{"formula": "interstitial O near the interface of amorphous HfO2 on amorphous In2O3", "case": "0.3 Å into the amorphous HfO2 from interface 2, bonded to 1 Hf + 2 O at charge +2, bonded to 3 Hf at charge -2", "xc": "HISS", "remark": "one site in one model; the same calculation in HSE06 missed its lab check", "U_eff (q = +1) [eV]": -0.80}